rVV10 run on ordered Hf₀.₅Ti₀.₅Te₂ (P2/m) finished: volume = 29.7 Å³/atom
EV93 run on Al₅GaInP₇ (R3m), neutral P monovacancy (site 4 of 7), 42-atom host supercell (remark: doubtful) finished: total spin magnetic moment of the cell = 1.002 Bohr magnetons
DFT-r2SCAN run on PbLiCsSe₂, (001) film, ~10 Å thick, indexed on the ordered crystal's axes, outermost Cs replaced by Tl finished: IP = 4.86 eV
r²SCAN+rVV10 run on AgMo₇ (P4/mmm), neutral Mo monovacancy (site 1 of 3), 32-atom host supercell finished: density of electronic states g(E) within roughly 0.4 eV on either side of the Fermi level = 0.782 states/eV per atom
DFT-r2SCAN run on RbHS (rubidium hydrosulfide) (Cmcm), neutral Rb monovacancy, 24-atom host supercell finished: average outward displacement of the defect's nearest neighbors = -0.200 Å, maximum host-atom displacement Δr_max = 0.743 Å
DFT-r2SCAN run on PdLa₂N₂ (I4/mmm) finished: volume = 17.9 Å³/atom
PBEsol+SOC run on AcCsS₂ (R-3m), As on the S site, 1 out of 14 finished: total spin magnetic moment of the cell = 0.958 Bohr magnetons, max. atomic spin moment m_s = 0.285 Bohr magnetons, largest single-atom μ_orb (magnitude) = 0.051 Bohr magnetons
DFT-PBEsol run on Cu₃PS₄ (copper thiophosphate) (Pmn2₁), I on the S site (site 2 of 3), 3.12% I doping finished: total spin magnetic moment of the cell = 1 Bohr magnetons, max. atomic spin moment m_s = 0.173 Bohr magnetons
DFT-HSE06 run on Fe4Ir, (110) film, about 9 Å thick ({310} on the underlying cubic axes), with Ru for the outermost Fe finished: density of electronic states g(E) within roughly 0.2 eV on either side of the Fermi level = 0.439 states/eV per atom, electron spin polarization in an energy window around E_F = -9.29 %, max. atomic spin moment m_s = 3.406 Bohr magnetons
SOGGA run on tetragonal spinel GeCu₂O₄, Ru on the Cu site, 1 out of 8 (remark: doubtful: it includes the strain energy of another functional's geometry) finished: ΔE_sub = 1.28 eV
PET-OMat-S (machine-learned potential) run on GaMn₃Hf₂ (R-3m), neutral antisite Mn on the Ga sublattice, 24-atom simulation cell, with respect to the elemental phases finished: E_form = 0.24 eV
DFT-PBEsol run on AlAgZr, (001) film, ~11 Å thick, indexed on the ordered crystal's axes, outermost Ag replaced by Cu finished: average nearest-neighbor distance ⟨d_NN⟩ = 2.679 Å, z_max − z_min of the atomic positions = 8.925 Å, substituent–host NN distance in the slab = 2.682 Å
DFT-r2SCAN run on Al₆Ni₃PtCo₂ (P2/m), (100) facet, 12.2 Å slab finished: average nearest-neighbor distance ⟨d_NN⟩ = 2.471 Å, film thickness measured between the outermost atomic centers = 10.56 Å, minimum distance between any two atoms = 2.420 Å
r²SCAN+D4 run on ordered Mg₀.₄Cd₀.₂Hg₀.₄Te (C222) finished: direction-averaged hole mass m_h (harmonic mean) = 0.232 m₀
HISS+SOC run on MgHg2Zn3Te6 (P3m1), Cd substituting for Hg (site 2 of 2), 1 in 8 finished: calculated widest gap in the density of states around E_F = 1.295 eV, calculated energy of the lowest unoccupied state relative to the highest occupied state = 1.295 eV
PET-OMat-S (machine-learned potential) run on tetragonal lead(II) oxide, Cd on the Pb site, 1 out of 16 (remark: doubtful: it includes the strain energy of another functional's geometry) finished: ΔE_sub = 0.94 eV
SevenNet-l3i5 (machine-learned potential) run on Ru₂CsAs₂ (I4/mmm), neutral Ru interstitial, 25-atom simulation cell, with respect to the elemental phases finished: E_form = 2.11 eV
DFT-HSE06 run on GaNi₂ZrHfSb (Fdd2) finished: average distance from Hf to its 10 nearest neighbors = 2.819 Å
DFT-r2SCAN run on BaCa2LaAg4 (R-3m), Sr substituting for Ba, 1 in 4 finished: unit-cell parameter a = 5.368 Å, unit-cell parameter c = 26.71 Å, avg. dopant–NN distance (14 neighbors) = 3.533 Å, ΔV_atom/V_atom = -1.254 %
MACE-MPA-0 (machine-learned potential) run on KNa2SbCl6 (R3), Mg substituting for Na (site 1 of 2), 1 in 8 finished: ΔE_sub = -0.21 eV
DFT-r2SCAN run on PtRh₂ (I4/mmm), (100) facet, 9.5 Å slab finished: average nearest-neighbor distance ⟨d_NN⟩ = 2.611 Å, film thickness measured between the outermost atomic centers = 7.909 Å, minimum distance between any two atoms = 2.576 Å
DFT-r2SCAN run on ordered Ga₀.₅Al₁.₅NAs (P3m1), neutral As monovacancy (next to 4 Al), 32-atom host supercell finished: average outward displacement of the defect's nearest neighbors = -0.051 Å, maximum host-atom displacement Δr_max = 0.441 Å
LAK run on TiHf₂CN₂ (P-3m1), neutral Hf monovacancy, 24-atom host supercell finished: density of electronic states g(E) within roughly 0.4 eV on either side of the Fermi level = 0.257 states/eV per atom
r²SCAN+D3(BJ) run on NbHfTe₄ (P-3m1), Al on the Nb site, 1 out of 4 finished: density of electronic states g(E) within roughly 0.4 eV on either side of the Fermi level = 0.390 states/eV per atom